Computed values

Within HSE06 ΔSCF on r2SCAN geometries, an O atom (neighbours Ga at 1.89 Å (which has 4 O), Zn at 1.97 Å (4 O), In at 2.13 Å (5 O), In at 2.21 Å (5 O); 2.91 Å from the defect) at an O vacancy (charge +2; the missing O was bonded to 1 In, 1 Ga and 2 Zn; nearest metals Zn at 2.1 Å, In at 2.5 Å, Ga at 2.6 Å, Zn at 2.7 Å and Zn at 3.5 Å) in amorphous InGaZnO_x (In/Ga/Zn molar ratio 4/2/3) (remark: not checked against measurements; a learned potential made the glass; includes a lasting rearrangement of the glass; without the cell's charged background, about 0.2 eV higher per unit of positive charge) is found to have a core-level O 1s binding-energy shift (relative to its element's mean in the defect-free film) of 1.43 eV.
Within transition-state theory on rev-vdW-DF2//r2SCAN+rVV10, the reaction [C2H3O2]* + Ru(EtCp)2 → EtCp* + [C2H3O2]Ru(EtCp) (Ru(EtCp)2 = bis(ethylcyclopentadienyl)ruthenium) at a full inhibitor layer of acetic acid (bound by AcOH + NH2* → C2H3O2* + NH3; 4.3 per nm²) on amorphous Si3N4 surface with 4.3 NH2 nm⁻² and 4.3 NH nm⁻² (1.16 nm² cell, gas at 10 Pa) (remark: not checked against measurements; from a constrained structure, not a true saddle; its edge-sharing tetrahedra may be unusually reactive; one patch of a glass that a learned potential made; the slab has a lower form; with estimated vibrations) is found to have a log10 of the rate constant of the reaction from the adsorbed state in s⁻¹ (250 °C) of -43.3.
Within HISS, interstitial H near the interface of nitrided SiO2 on 4H-SiC(11-20) (1.5 Å into the 4H-SiC from interface 2, bonded to 1 N at charge +1, bonded to 2 Si at charge -1) (remark: one site in one model; its depth differs with its charge; the same calculation in HSE06 missed its lab check) is found to have an effective correlation energy U (charge 0) of 0.19 eV.
Within scalar-relativistic Hartree-Fock, an isolated pair of neutral Xe and Au atoms (lowest electronic state found, head-on collision, by centre-of-mass energy) (remark: not checked against measurements) is found to have a distance of closest approach (at 1000 eV) of 0.781 Å and a distance of closest approach (at 3000 eV) of 0.573 Å.
Within LAK on r2SCAN geometries, a Ga atom (neighbours O at 1.84, 1.85, 1.85 and 1.89 Å; nearest metal Ga at 3.06 Å; 4.18 Å from the defect) at an O vacancy (charge +1; the missing O was bonded to 1 In, 1 Ga and 2 Zn; nearest metals Ga at 1.8 Å, Zn at 2.1 Å, In at 2.3 Å, Zn at 2.7 Å and Ga at 3.5 Å) in amorphous InGaZnO4 (cooled at 270 K/ps) (remark: a learned potential made the glass; it may ionize in a larger cell; this form is never the stable one in HSE06) is found to have a net s spin on the atom (in its PAW sphere) of 0.004 electrons, a net p spin on the atom (in its PAW sphere) of 0.005 electrons and a net d spin on the atom (in its PAW sphere) of 0.001 electrons.
Within DFT-r2SCAN, a Zn atom (bonded to 4 O at 1.90 to 2.02 Å) in amorphous Ga-Zn mixed oxide with a molar Ga-to-Zn ratio of 1:5 (defect-free, quenched sample 2) (remark: such values missed their lab check; a learned potential made the glass) is found to have a quadrupole coupling C_Q of ⁶⁷Zn of -13.2 MHz and a field-gradient asymmetry η of 0.72.
Within a collision-limit estimate on CCSD(T)//PBE0-D3(BJ), the gas-phase reaction HfCl(NH2)3 → Hf(NH2)3 + Cl (remark: not checked against measurements) is found to have a log10 of an upper bound on the high-pressure rate constant in s⁻¹ (200 °C) of -41.3, a log10 of an upper bound on the high-pressure rate constant in s⁻¹ (300 °C) of -31.2 and a log10 of an upper bound on the high-pressure rate constant in s⁻¹ (400 °C) of -24.1.
Within DFT-r2SCAN, Si3Ge (P-4m2) with Ga on 4.17% of the Si sites (1.5×10²¹ cm⁻³) (ordered alloy, periodic array of neutral dopants, site beside 2 Si and 2 Ge, at the undoped r2SCAN lattice, site symmetry mm2) (remark: the same calculation in HSE06 missed its lab check; another form is close in energy, and other methods may prefer it) is found to have a change from spin-orbit coupling in the optical effective mass (undoped host with as many holes in rigid bands) of 2 %.
the gas-phase dissociation RhI(CO)3⁺ → Rh(CO)3⁺ + I was studied in ωB97M-V//ωB97X-D3(BJ) (remark: not checked against measurements), where its dissociation energy at 0 K equals 1.36 eV.
An O atom (neighbours Ga at 1.82 Å (which has 4 O), Zn at 1.89 Å (4 O), In at 2.10 Å (5 O); 2.66 Å from the defect) at interstitial H (charge -1; as H on metal; nearest metals Zn at 1.8 Å, In at 1.9 Å, Ga at 2.7 Å, In at 3.2 Å and Ga at 3.2 Å) in amorphous InGaZnO_x (In/Ga/Zn molar ratio 1/3/2) was studied in LAK ΔSCF on r2SCAN geometries (remark: not checked against measurements; a learned potential made the glass; usually not the lowest form at this charge; without the cell's charged background, about 0.2 eV higher per unit of positive charge), where its core-level O 1s binding-energy shift (relative to its element's mean in the defect-free film) equals -0.79 eV.
SiCl3OC(CH3)(CHC(CH3)(O)) adsorbed on Ni/Si-terminated NiSi(111) was studied in detailed balance with unit sticking on optB88-vdW//rev-vdW-DF2 (remark: the same calculation in rev-vdW-DF2 missed its lab check on binding energies; a lower, chelated state may have been missed), where its log10 of the desorption rate constant in s⁻¹ (200 °C) equals -4.7, its log10 of the desorption rate constant in s⁻¹ (300 °C) equals -0.5 and its log10 of the desorption rate constant in s⁻¹ (400 °C) equals 2.4.
An As-for-Al substitution in alpha-alumina (space group R-3c) (charge -3, spin 1/2, about C1 symmetry, nucleus: Al with 6 O at 1.85 to 2.02 Å, 2.67 Å from the atom with the most spin) was studied in r2SCAN on HSE06 geometries (remark: this charge is never the stable one), where its net spin on the atom (in its Voronoi cell) equals 0.053 electrons.
the reaction Rh(CH2CHCH2)2* + O* → Rh(CH2CHCH2)(CH2CHCH)* + OH* on Rh(211) was studied in rev-vdW-DF2, where its C-H distance in the transition state (breaking bond) equals 1.51 Å, its H-O distance in the transition state (forming bond) equals 1.34 Å, its magnitude of the transition state's imaginary frequency (rigid slab) equals 1660 cm-1, its net Bader charge on the adsorbate in the transition state equals -0.81 e and its zero-point correction to the forward barrier equals -0.17 eV.
the reaction Mo((CH3)3CN)2(NH2)* → Mo((CH3)3CN)2(NH)* + H* on Mo/N-terminated β-Mo2N(001) was studied in harmonic transition-state theory on RPBE//rev-vdW-DF2 (remark: the program warned about an electronic state), where its log10 of the forward rate constant in s⁻¹ (200 °C) equals 5.0, its log10 of the forward rate constant in s⁻¹ (300 °C) equals 6.6, its log10 of the forward rate constant in s⁻¹ (400 °C) equals 7.7 and its log10 of the backward rate constant in s⁻¹ (300 °C, per site at unit coverages) equals 4.4.
a single Ru adatom at a B step of stepped Ru(0001) (triangular microfacet, every third step-edge site being Ag) was studied in transition-state theory on r2SCAN+rVV10 with PBEsol's prefactor (remark: this method missed its lab check on barriers; the adatom is metastable, as it's lower once it enters or rearranges the surface; the program warned about an electronic state; functionals disagree on its spin; the slab's magnetism may be an artefact; the added element's arrangement is assumed; the prefactor is assumed, and may be tenfold off), where its rate per path of descending the step by exchange (25 °C) equals 150 s⁻¹, its rate per path of descending the step by exchange (100 °C) equals 18000 s⁻¹, its rate per path of descending the step by exchange (250 °C) equals 4.2e+06 s⁻¹ and its rate per path of descending the step by exchange (400 °C) equals 8.6e+07 s⁻¹.
An O atom (bonded to 3 Hf at 2.01 to 2.27 Å; 1.7 Å from the defect's centre; 3.5 Å into the amorphous HfO2 from the electrode's outer plane) at an O vacancy (2.0 Å into the amorphous HfO2 from the electrode's outer plane) in a stack of amorphous HfO2 between TiN(001) electrodes was studied in DFT-r2SCAN (remark: one small model of the interface; the stack has a lower, rebuilt form), where its Bader charge of O (ground state) equals -1.36 e and its gain of electrons on the atom with a core hole (in the bands within about 1 eV of the Fermi level) equals 0.00.
Within r2SCAN+rVV10, wz-GaN with a cation-site B concentration of 8.33% ((0001) film at 0% biaxial strain, one quasi-random Ga44B4N48 cell) is found to have a density of 6.077 g/cm³, an effective polar phonon frequency (perpendicular to c) of 570 cm-1 and an effective polar phonon frequency (along c) of 538 cm-1.
AlH2Cl on Al/Sc-terminated Al3Sc(111) was studied in detailed balance with unit sticking on optB88-vdW//rev-vdW-DF2 (remark: the same calculation in rev-vdW-DF2 missed its lab check on binding energies; some starts fell apart, so it may be short-lived), where its log10 of the desorption rate constant in s⁻¹ (200 °C) equals -0.7, its log10 of the desorption rate constant in s⁻¹ (300 °C) equals 2.3 and its log10 of the desorption rate constant in s⁻¹ (400 °C) equals 4.4.
Within PBE0-D3(BJ)//ωB97X-D3(BJ), the gas-phase EI fragmentation WF(NH2) + e⁻ → [W(NH2)]⁺ + F + 2e⁻ (remark: not checked against measurements; a ground state's spin is unsure) is found to have a thermochemical threshold energy at 0 K of 12.57 eV.
The removal of one surface atom as CuBr2(g) on initially bare Cu(111), after adsorbing 9.1 Br per nm² (0.66 nm² cell) was studied in r2SCAN+rVV10 (remark: not checked against measurements; a rebuilt layer, which a real surface needn't reach; an upper bound), where its removal energy (at the easiest site found, with any ligands taken from the surface) equals 1.23 eV.
Within B2GP-PLYP-D3(BJ)//ωB97X-D3(BJ), the gas-phase dissociation PtCl2(CO)2 → PtCl2(CO) + CO (remark: not checked against measurements) is found to have a bond dissociation energy at 0 K of 1.91 eV.
Hf0.5Zr0.5O2:Ga (Pca2₁, 6.25% cation-site substitution, 1.56% of O sites vacant for charge balance) (clamped to the polar phase's (111) plane at -1% biaxial strain, in its own lowest orientation, one quasi-random Hf15Zr15Ga2O63 cell) was studied in r2SCAN+rVV10 (remark: not checked against measurements), where its energy relative to the polar Pca21 film equals 0.0 meV per formula unit.
thermal atomic layer deposition of WSi2 from WOCl4 followed by SiH3N(CH3)2 on the Si-terminated (112) surface of tetragonal WSi2 (doses: 10 Pa for 2 s then 100 Pa for 10 s, with 5 s purges) was studied in a mean-field microkinetic model on rev-vdW-DF2 (worse than guessing on published processes) (remark: this model missed its lab check; some by-products' volatility is assumed; saturation is unsure, as dense layers rebuild the surface; no growth of WSi2, with solid SiO2 favoured; that may be false, as this functional puts deposition too far uphill; not yet steady), where its net Si growth per cycle (200 °C) equals 0.021 atoms/nm² and its net W growth per cycle (200 °C) equals 0.010 atoms/nm².
Within RPBE//rev-vdW-DF2, an adlayer of atomic Si on Si-terminated PtSi(011) (axes b < a < c) (1.58 nm² cell) (remark: not checked against measurements; lies above a mixture of thinner and denser layers in rev-vdW-DF2) is found to have a mean formation energy per adsorbate (2.5 per nm², against SiH4(g) and H2(g)) of 0.14 eV and a mean formation energy per adsorbate (5.1 per nm², against SiH4(g) and H2(g)) of 0.16 eV.
Within DFT-PBEsol, a Nb-for-C substitution in 4H-silicon carbide (4H polytype, quasi-cubic (k) C site, charge +2, 1 unpaired electron, Nb relaxed off the site) (remark: from a small supercell, whose images affect the defect strongly) is found to have an on-site force constant of Nb (softest direction) of 15.4 eV/Å², an on-site force constant of Nb (intermediate direction) of 20.0 eV/Å² and an on-site force constant of Nb (stiffest direction) of 34.1 eV/Å².
Within r2SCAN on r2SCAN+rVV10 geometries, the reaction Si-CH3 + NH3 → Si-NH2 + CH4 of one molecule with one Si-CH3 bond in organosilicate glass (SiCOH) with one methyl group to three Si (modelled as Si30C10O55H30) (at the bond with the lowest transition state found) (remark: barely checked against measurements; the glass is a bond-switching model; probably about 0.2 eV too low, to judge by coupled cluster on molecules) is found to have an activation barrier (from the molecule's lowest state beside the bond) of 1.87 eV.
magnesium- and silicon-codoped wurtzite Al0.67Sc0.33N, with 8.33% and 8.33% of cation sites occupied, respectively (stress-free, one quasi-random Al24Sc16Si4Mg4N48 cell) was studied in DFT-HSE06 (remark: not checked against measurements), where its lattice constant a equals 3.270 Å and its lattice constant c equals 5.000 Å.
Within PBE0-D3(BJ) on r2SCAN+rVV10 geometries, the reaction Si-C + HF → Si-F + H-C of one molecule with one Si-C bond in hydrogenated amorphous silicon carbide (SiC:H) with 42% H (modelled as Si40C44H60) (at one 1.89 Å bond picked as typical, with the attacked Si bonded to 4 C, and the leaving C to 2 H and 2 Si at angles of 105°, 107° and 115° to the bond) (remark: not checked against measurements; the glass is a bond-switching model) is found to have an energy of the molecule beside the bond before it reacts (relative to the free gas and the empty glass) of -0.22 eV.
Within r2SCAN ΔSCF on r2SCAN+rVV10 geometries, an O atom (in C10H11HfO; bonded to H and Hf; accepting an H bond from O, donating an H bond to O) of the adsorbed product of the step O-Hf(C5H5)2Cl* + H2O → O-Hf(C5H5)2(OH)* + HCl (earlier: HfCp2Cl2 binds at O-H and loses Cl as HCl) on (101)-oriented α-cristobalite SiO2 with a single-silanol surface concentration of 4.9 × 10¹⁴ cm⁻² (coverage 0.61 per nm²) (remark: not checked against measurements; the product may have lower forms) is found to have a core-level O 1s binding-energy shift (relative to O bonded to 2 H in gaseous H2O) of -3.04 eV, an initial-state part of the O 1s shift (relative to O bonded to 2 H in gaseous H2O) of -0.10 eV and a final-state (screening) part of the O 1s shift (relative to O bonded to 2 H in gaseous H2O) of -2.94 eV.
Si at an Ta site in a-Ta2N (mean over sites) was studied in RPBE on r2SCAN geometries (remark: not checked against measurements; a learned potential made the glass; some hops don't start from their lowest state; only 2 sites gave a value; sites were chosen for an easy hop of the host's atom), where its binding energy to a neighbouring Ta vacancy (positive if they attract) equals 0.25 eV and its activation energy of the vacancy hop relative to Ta's own (barrier difference less binding) equals -0.94 eV.
the gas-phase dissociation PO(OMe)2⁻ → P(OMe)2 + O⁻ was studied in ωB97M-V//ωB97X-D3(BJ) (remark: not checked against measurements), where its dissociation energy at 0 K equals 6.20 eV.
An O atom (bonded to 1 In and 3 Zn at 1.87 to 2.17 Å) in amorphous InGaZnO_x (In/Ga/Zn molar ratio 2/1/2) (defect-free, quenched sample 2) was studied in LAK on r2SCAN geometries (remark: such values missed their lab check; a learned potential made the glass), where its quadrupole coupling C_Q of ¹⁷O equals 1.70 MHz.